{"compound": "bare molybdenum(110)", "system": "reaction MoCl5 → MoCl4* + Cl* at a full inhibitor layer of CF3COOH (bound by CF3COOH → C2OF3* + O* + ½ H2; 3.9 per nm²), lateral cell area 1.54 nm², under 10 Pa of gas", "method": "transition-state theory on rev-vdW-DF2//r²SCAN+rVV10", "remark": "not checked against measurements; a product has no bond to the surface, and might desorb; from a constrained structure, not a true saddle; the inhibitors move aside, over an unknown barrier; the product can fall back, so it assumes a further step that takes 1 s; with estimated vibrations", "log10 of the net rate per site in s⁻¹, ignoring competing reactions (250 °C)": -2.7, "log10 of the net rate per site in s⁻¹, ignoring competing reactions (400 °C)": -5.3, "log10 of the net rate per site in s⁻¹, ignoring competing reactions (550 °C)": -6.9}
{"compound": "isolated neutral B–Ga diatomic system", "system": "lowest electronic state found, relative to the separated-atom limit", "method": "scalar-relativistic MP2", "remark": "not checked against measurements", "interaction energy (1.4 Å apart) [eV]": 3.879, "interaction energy (1.5 Å apart) [eV]": 1.673, "interaction energy (1.6 Å apart) [eV]": 0.259, "interaction energy (1.8 Å apart) [eV]": -1.089}
{"compound": "Al at Ti's lattice site in an m-ZrO2(010) stack between TiN(001) electrodes", "system": "electrode termination layer at interface 1, bonded to 5 N and 1 O atoms, sheet density 9.2×10¹³/cm²", "method": "HSE", "remark": "one site in one model; only its sign was checked against measurements", "shift of the electron barrier (positive if the effective work function rises) [eV]": 0.01}
{"compound": "a-SiO2 with an OH site density of 4.1 sites/nm²", "system": "(cyclopentadienyl)trimethoxohafnium adsorbed on a full inhibitor layer of acetic acid (bound by AcOH + OH* → C2H3O2* + H2O; 3.4 per nm²), lateral cell area 1.45 nm², under 10 Pa of gas", "method": "transition-state theory on rev-vdW-DF2//r²SCAN+rVV10", "remark": "not checked against measurements; one patch of a glass that a learned potential made; the slab has a lower form; with estimated vibrations", "log10 of the equilibrium fractional coverage by the intact molecule, ignoring reactions (250 °C)": -13.5}
{"compound": "bare copper(111)", "system": "reaction Hf(NMe2)4 → C8H23HfN4* + H* (by C-H scission; Hf(NMe2)4 = tetrakis(dimethylamido)hafnium) at a full inhibitor layer of diethyl sulfide (bound by Et2S → C4H9S* + ½ H2; 2.7 per nm²), lateral cell area 1.48 nm², under 10 Pa of gas", "method": "transition-state theory on rev-vdW-DF2//r²SCAN+rVV10", "remark": "not checked against measurements; the inhibitors move aside, over an unknown barrier; with estimated vibrations", "Arrhenius activation energy of the reaction from the adsorbed state (250 °C) [eV]": 1.67, "log10 of the rate constant of the reaction from the adsorbed state in s⁻¹ (250 °C)": -6.2, "log10 of the reaction probability per collision (250 °C)": -20.2}
{"compound": "CH3N_ads on iridium (111)", "method": "rev-vdW-DF2", "shortest bond from adsorbate N to surface Ir [Å]": 2.02, "C-H bond length within the adsorbate [Å]": 1.10, "C-N bond length within the adsorbate [Å]": 1.46}
{"compound": "ZB InAs", "system": "substitutional Si on the As site, charge state -1, free-carrier scattering neglected, defect concentration 1 × 10²⁰ cm⁻³", "method": "PBEsol (partly with r²SCAN force constants) + T-matrix and Boltzmann transport", "remark": "the same calculation in r2SCAN missed its lab check on dopants that give free carriers; the defect's scattering is probably a little low; the host's gap nearly or wholly closes in this functional", "mean phonon-defect scattering rate from the force-constant change alone (0.5 THz) [ns⁻¹]": 0.0098, "mean phonon-defect scattering rate from the force-constant change alone (1 THz) [ns⁻¹]": 0.66, "mean phonon-defect scattering rate from the force-constant change alone (1.5 THz) [ns⁻¹]": 18, "mean phonon-defect scattering rate from the force-constant change alone (2 THz) [ns⁻¹]": 9.5}
{"compound": "distorted cubic TaN(100) without adsorbates", "system": "O atom (bonded to 2 Ta of the surface; one of 2 alike) of reacted O3 (split into 3 × O (on Ta)), surface coverage 0.65 nm⁻²", "method": "r²SCAN ΔSCF on r²SCAN+rVV10 geometries", "remark": "not checked against measurements; the thin slab distorts; the surface is metastable, as it has a lower form; the slab is probably too thin, so it may be 0.4 eV off; other products may be lower", "core-level O 1s binding-energy shift (relative to O bonded to O in gaseous O3, after adding the adsorbate-free surface's work function) [eV]": -8.34, "initial-state part of the O 1s shift (relative to O bonded to O in gaseous O3, after adding the adsorbate-free surface's work function) [eV]": -4.11, "final-state (screening) part of the O 1s shift (relative to O bonded to O in gaseous O3, after adding the adsorbate-free surface's work function) [eV]": -4.23}
{"compound": "reaction ZrHF(g) + e⁻ → ZrF(g) + H⁻(g)", "method": "PBE0-D3(BJ)//ωB97X-D3(BJ)", "remark": "not checked against measurements; a ground state's spin is unsure", "thermochemical threshold energy at 0 K [eV]": 2.55}
{"compound": "amorphous mixed oxide of indium, gallium and zinc in the atomic proportions 1:2:1", "system": "O atom (bonded to 1 In and 2 Zn; 2.71 Å from the defect) at an O vacancy holding two H (charge +2; as one H on metal and a hydroxyl; the missing O was bonded to 1 Ga and 3 Zn; nearest metals Zn at 1.8 Å, Zn at 1.9 Å, Zn at 2.1 Å, Ga at 2.4 Å and In at 3.4 Å)", "method": "LAK on r²SCAN geometries", "remark": "such values missed their lab check; a learned potential made the glass", "quadrupole coupling C_Q of ¹⁷O [MHz]": 3.97}
{"compound": "clean NiSi(010) with adsorbed GeH4, face indexed in Pnma with b the shortest axis", "system": "coverage 0.89 per nm², reacted: split into GeH3 (on Ni and Si) and H (on Si), 1 Ge-H bond opened", "method": "RPBE", "remark": "not checked against measurements; the thin slab distorts; the surface is metastable, as it has a lower form; other products may be lower", "reactive adsorption energy from the gas (negative if exothermic) [eV]": -0.87}
{"compound": "isolated neutral Fe–Tc diatomic system", "system": "lowest electronic state found, relative to the separated-atom limit", "method": "scalar-relativistic LDA", "remark": "not checked against measurements", "interaction energy (2 Å apart) [eV]": -3.842}
{"compound": "a-Ta2O5 with an OH site density of 4.7 sites/nm²", "system": "reaction [C4H9S]* + Ru(tmm)(CO)3 → [C4H9S]Ru(tmm)(CO)2* + CO (Ru(tmm)(CO)3 = tricarbonyl(trimethylenemethane)ruthenium) at a full inhibitor layer of butanethiol (bound by BuSH + OH* → C4H9S* + H2O; 3.1 per nm²), less one molecule per cell,, lateral cell area 1.27 nm², under 10 Pa of gas", "method": "transition-state theory on r²SCAN+rVV10", "remark": "not checked against measurements; an unconfirmed saddle; one patch of a glass that a learned potential made; the slab has a lower form; with estimated vibrations", "log10 of the net rate per site in s⁻¹, ignoring competing reactions (150 °C)": -14.3, "log10 of the net rate per site in s⁻¹, ignoring competing reactions (250 °C)": -11.8, "log10 of the net rate per site in s⁻¹, ignoring competing reactions (350 °C)": -10.1}
{"compound": "TiN", "space_group": "Fm-3m", "system": "substitutional Si on the N site", "method": "r²SCAN", "Bader charge of Si [e]": -1.19, "magnetic moment of Si [μB]": 0.0, "relaxation volume [Å³]": 12.4, "shortest Si-Ti distance [Å]": 2.28}
{"compound": "monoclinic HfO2", "space_group": "P21/c", "system": "Ir on Hf's site, in its lowest form at each charge", "method": "r²SCAN", "remark": "not checked against measurements", "relaxation volume (charge 0) [Å³]": -0.9}
{"compound": "Nb5Ga4", "space_group": "P63/mcm", "system": "cell and coordinates from the r²SCAN meta-GGA", "method": "r²SCAN", "mean Fermi velocity [×10⁵ m/s]": 3.63}
{"compound": "α-PbO2-type TiO2 with 1 Zn for Ti and 1 W for Ti in 8 formula units", "system": "lowest arrangement found, stress-free", "method": "GGA-PBEsol", "remark": "the same calculation in r2SCAN+rVV10 missed its lab check; these methods wrongly put other TiO2 phases below rutile; the α-PbO2-type cell's phonons weren't tested", "energy relative to the rutile phase [meV per formula unit]": -22.7}
{"compound": "a-InGaO (In:Ga = 1:1)", "system": "O atom (bonded to 2 In and 1 Ga; 2.52 Å from the defect) at interstitial H (charge -1; as a hydroxyl; nearest metals Ga at 2.4 Å, Ga at 2.5 Å, Ga at 2.5 Å, Ga at 2.8 Å and In at 2.9 Å)", "method": "HSE06 on r²SCAN geometries", "remark": "such values missed their lab check; a learned potential made the glass; it may ionize in a larger cell; metals trap two of the electrons, and in HSE06 such forms are almost never as stable as charge +1; includes a lasting rearrangement of the glass", "quadrupole coupling C_Q of ¹⁷O [MHz]": 5.19}
{"compound": "gaseous TiCl2(NEt2)", "system": "name: dichloro(diethylamido)titanium", "method": "ωB97X-D3(BJ)", "Hirshfeld charge on the Ti atom [e]": 0.46, "Hirshfeld charge on each Cl atom [e]": -0.23, "Hirshfeld charge on the diethylamido ligand [e]": -0.01, "Hirshfeld spin population on the Ti atom": 1.00, "Hirshfeld spin population on each Cl atom": 0.01, "Hirshfeld spin population on the diethylamido ligand": -0.02}
{"compound": "cyclic adsorbate cyclo[CCH(O)CH2CH2CCHCH2CH2] on a Rh(211) slab", "method": "r²SCAN+rVV10//rev-vdW-DF2", "remark": "the same calculation in rev-vdW-DF2 missed its lab check; the slab's lower magnetic state isn't used", "formation energy (against H2O(g), CH4(g) and H2(g)) [eV]": 7.47}
{"compound": "oxidation of the Si–H bond in the SiGe cluster model Si(GeH3)3–H by H2O2 in aqueous solution", "system": "3 additional H2O treated explicitly, etchant at 1 mol dm⁻³, oxidation in one elementary step as an alternative to the lowest route found", "method": "LC-ωPBE-D3(BJ)/SMD//B3LYP-D4", "remark": "this method missed its lab check", "Gibbs energy barrier at 25 °C (largest rise from the reactants or any minimum reached first) [kJ/mol]": 198.5}
{"compound": "N3≡Si• dangling bond near the Si3N4/GaN polar-face interfaces", "system": "1.0 Å into the amorphous Si3N4 from interface 2, the N face, (000-1), of GaN against Si3N4, total charge 0, reaction: Si• + HF → Si-F + H", "method": "r²SCAN", "remark": "one path at one site in one model; the released atom ends up bonded, not free; not checked against measurements", "energy of the initial state relative to the neutral dangling bond alone and HF in the gas [eV]": -0.32, "energy of the transition state relative to the neutral dangling bond alone and HF in the gas [eV]": -0.04, "reaction energy from separated reactants to separated products [eV]": -0.77}
{"compound": "rutile (TiO2)", "system": "vacancy–vacancy complex (Va_O–Va_Ti), charge -1, spin 1/2, about C1 symmetry, nucleus: Ti with 6 O at 1.75 to 2.14 Å, 1.98 Å from the atom with the most spin", "method": "DD-PBE0 on HSE06 geometries", "remark": "this charge is never the stable one", "isotropic ⁴⁷Ti hyperfine coupling a [MHz]": 3.76, "axial ⁴⁷Ti hyperfine coupling b (A∥ = a + 2b) [MHz]": 0.20, "quadrupole coupling eQVzz/h of ⁴⁷Ti [MHz]": 24.7, "net spin on the atom (in its Voronoi cell) [electrons]": -0.026}
{"compound": "2H-MoTe2", "space_group": "P63/mmc", "system": "substitutional Re on the Mo site, atoms exchanged with reservoirs of the pure elements", "method": "HSE", "remark": "a hybrid suits this metal reservoir poorly; not checked against measurements", "formation energy with Fermi level in mid gap [eV]": 1.19, "most stable charge with Fermi level in mid gap [e]": 1, "formation energy with Fermi level at valence band top (charge +1) [eV]": 0.59, "formation energy with Fermi level at valence band top (charge 0) [eV]": 1.33, "formation energy with Fermi level at valence band top (charge -1) [eV]": 2.38}